DFT results

alpha-cristobalite SiO2 (101) surface carrying 4.9 × 10¹⁴ single silanols/cm², band of the O-H stretch of weakly hydrogen-bonded OH bonded to Si (the higher in wavenumber of 2 such; 3 modes per cell) at the reacting site after the step O-SiMe3* + [AlMe2(OiPr)]2 → O-Al2Me3(OiPr)2* + SiMe4 (earlier: SiMe3(NMe2) binds at O-H and loses NMe2 as HNMe2), 1.6 nm² surface cell | rev-vdW-DF2 (remark: such values missed their lab check in r2SCAN+rVV10; the product may have lower forms) | intensity-weighted mean harmonic frequency 3614 cm^-1